NiHfSnS3 (Cmcm) by r2SCAN+rVV10 → m$_{h}$* along c 0.40 m_0, hole effective mass along the b axis 0.53 m_0, hole effective mass along the a axis 2.4 m_0